{"formula": "MgC2 (magnesium acetylide)", "sg": "I4/mmm", "observed": "c = 5.03 Å (CaC2 type); MgC2 (tetragonal, P42/mnm): density = 2.1 g/cm³", "xc": "PBE", "lattice parameter a [Å]": 3.645, "lattice parameter c [Å]": 5.632, "calculated density [g/cm3]": 2.145, "average nearest-neighbour interatomic distance [Å]": 1.568, "shortest interatomic distance [Å]": 1.259}
{"formula": "(0 1 0)-oriented NbVC surface", "sg": "P21/m", "case": "4.5 Å thick", "xc": "PBEsol", "workfunction [eV]": 3.62}
{"formula": "BiI (bismuth monoiodide)", "sg": "P-1", "case": "tellurium atom occupying an iodine lattice site (Te_I) (site 4 of 4), site fraction 1/16", "xc": "LDA", "remark": "doubtful", "total magnetization of the cell [Bohr magnetons]": 0.381, "highest spin moment of any atom [Bohr magnetons]": 0.103}
{"formula": "ordered W0.5Mo0.5S2", "sg": "R3m", "case": "phosphorus atom occupying a sulfur lattice site (P_S) (site 4 of 4), site fraction 1/16", "xc": "r²SCAN+D3(BJ)", "substitutional energy [eV]": 1.83}
{"formula": "TaNbCN", "sg": "Pmm2", "xc": "PET-OMat-S (machine-learned potential)", "formation energy [eV/atom]": -0.80}
{"formula": "(0 0 1)-oriented ordered Hf0.5Ti0.5Si2 surface", "sg": "C2/m", "case": "12.8 Å thick", "xc": "LDA", "workfunction [eV]": 4.74}
{"formula": "NiAs-type SnCu", "sg": "P63/mmc", "case": "(10-10) surface, 7.1 Å film", "xc": "PBEsol", "remark": "doubtful", "electronic DOS in a window of about ±0.2 eV centered on the Fermi energy [states/eV per atom]": 0.491}
{"formula": "Sr2ZrTiO6", "sg": "I4/m", "xc": "PBEsol", "lattice parameter a [Å]": 5.611, "lattice parameter c [Å]": 8.079, "calculated density [g/cm3]": 5.356, "average nearest-neighbour interatomic distance [Å]": 2.097, "shortest interatomic distance [Å]": 1.959}